With transition-state theory on r2SCAN+rVV10, we obtain for tetrakis(ethylmethylamido)hafnium adsorbed on monoclinic ZrO2(-111), hydroxylated (4.5 bridging OH per nm²) (1.33 nm² supercell, gas pressure 10 Pa) (remark: not checked against measurements; includes a rearrangement of the surface) a log10(θ) at adsorption-desorption equilibrium for the intact molecule, 250 °C, reactions ignored of -0.2. With transition-state theory on r2SCAN+rVV10, we obtain for N,N-dimethylaniline adsorbed on W (110), bare (1.13 nm² supercell, gas pressure 10 Pa) a log10(θ) at adsorption-desorption equilibrium for the intact molecule, 250 °C, reactions ignored of 0.0. With transition-state theory on rev-vdW-DF2//r2SCAN+rVV10, we obtain for H2 adsorbed on methylated amorphous SiO2 (a model of SiOCH), with 2.8 Si-CH3 and 1.4 OH per nm², carrying the product of O-H* + Ru(C6H6)(chd) → O-Ru(C6H6)(chd·H)* (1.45 nm² supercell, gas pressure 10 Pa) (remark: not checked against measurements; one patch of a glass that a learned potential made; the slab may have a lower form) a log10(θ) at adsorption-desorption equilibrium for the intact molecule, 250 °C, reactions ignored of -7.8. With transition-state theory on optB88-vdW//r2SCAN+rVV10, we obtain for (2,4-dimethylpentadienyl)(ethylcyclopentadienyl)ruthenium adsorbed on a full inhibitor layer of acetylacetone (enol) (bound by Hacac + NH2* → C5H7O2* + NH3; 3.4 per nm²), less one molecule per cell, on non-crystalline Si3N4 with 4.3 surface NH2 and 4.3 surface NH per square nanometer (1.16 nm² supercell, gas pressure 10 Pa) (remark: not checked against measurements; crowded by its periodic images; one patch of a glass that a learned potential made; the slab has a lower form; with estimated vibrations) a log10(θ) at adsorption-desorption equilibrium for the intact molecule, 250 °C, reactions ignored of -4.5. With transition-state theory on optB88-vdW//r2SCAN+rVV10, we obtain for 1,3-dimethylimidazol-2-ylidene adsorbed on Ru (0001), bare (1.01 nm² supercell, gas pressure 10 Pa) (remark: not checked against measurements) a log10(θ) at adsorption-desorption equilibrium for the intact molecule, 250 °C, reactions ignored of 0.0. Calculations on (benzene)(1,3-cyclohexadiene)ruthenium adsorbed on amorphous HfO2 with 6.7 OH/nm² (1.19 nm² supercell, gas pressure 10 Pa) with transition-state theory on ωB97M-V//r2SCAN+rVV10 (remark: not checked against measurements; one patch of a glass that a learned potential made) yield a log10(θ) at adsorption-desorption equilibrium for the intact molecule, 250 °C, reactions ignored of -1.2. With transition-state theory on r2SCAN+rVV10, we obtain for bis(tert-butylimido)bis(dimethylamido)molybdenum adsorbed on a full inhibitor layer of bis(dimethylamino)dimethylsilane (bound by SiMe2(NMe2)2 + H* → SiC4H12N* + C2H7N; 1.8 per nm²), less one molecule per cell, on amorphous Al2O3 with 7.2 OH/nm² (1.11 nm² supercell, gas pressure 10 Pa) (remark: not checked against measurements; crowded by its periodic images; it binds more strongly between the inhibitors; one patch of a glass that a learned potential made; rates may be too high at low temperature; the slab has a lower form; with estimated vibrations) a log10(θ) at adsorption-desorption equilibrium for the intact molecule, 250 °C, reactions ignored of -4.6. Calculations on HfCl4 adsorbed on a full inhibitor layer of ethanethiol (bound by EtSH → C2H5S* + ½ H2; 6.1 per nm²) on Cu (111), bare (1.48 nm² supercell, gas pressure 10 Pa) with transition-state theory on r2SCAN+rVV10 (remark: not checked against measurements; with estimated vibrations) yield a log10(θ) at adsorption-desorption equilibrium for the intact molecule, 250 °C, reactions ignored of -10.4. Calculations on bis(ethylbenzene)molybdenum adsorbed on a full inhibitor layer of bis(dimethylamino)dimethylsilane (bound by SiMe2(NMe2)2 → SiC4H12N* + C2H6N*; 1.1 per nm²), less one molecule per cell, on TiN (100), bare (1.78 nm² supercell, gas pressure 10 Pa) with transition-state theory on optB88-vdW//r2SCAN+rVV10 (remark: not checked against measurements; a structure isn't fully relaxed; with estimated vibrations) yield a log10(θ) at adsorption-desorption equilibrium for the intact molecule, 250 °C, reactions ignored of -4.7. Calculations on MoCl5 adsorbed on a full inhibitor layer of butanal (bound by butanal → C4H7O* + H*; 3.8 per nm²), less one molecule per cell, on clean TiSi2(001) with the C54 structure (1.57 nm² supercell, gas pressure 10 Pa) with transition-state theory on r2SCAN+rVV10 (remark: not checked against measurements; a better pose may have been missed; the slab has a lower form; with estimated vibrations) yield a log10(θ) at adsorption-desorption equilibrium for the intact molecule, 400 °C, reactions ignored of -0.4. Calculations on Mo(CO)6 adsorbed on a full inhibitor layer of butylphosphonic acid (bound by BuPO3H2 → PC4H10O3* + ½ H2; 5.9 per nm²), less one molecule per cell, on Mo (110), bare (1.54 nm² supercell, gas pressure 10 Pa) with transition-state theory on rev-vdW-DF2//r2SCAN+rVV10 (remark: not checked against measurements; the reference layer relaxed to a lower form; with estimated vibrations) yield a log10(θ) at adsorption-desorption equilibrium for the intact molecule, 250 °C, reactions ignored of -10.0.